First-principles data

Calculations on a surface Zr atom (bonded to 6 O, and to F of the adsorbate; 1.4 Å below the adsorbate-free surface's top heavy atom) beside intact adsorbed hexafluoroacetylacetone (enol) on clean monoclinic ZrO2(-111) surface (surface concentration Γ = 0.75 nm⁻²) with HSE06 ΔSCF on r2SCAN+rVV10 geometries (remark: its lab check passed, but had no case like this; at best metastable, as a reacted form is lower; less sure for a transition metal in a compound) yield a core-level Zr 3d5/2 binding-energy shift (relative to the substrate's own line) of 0.19 eV.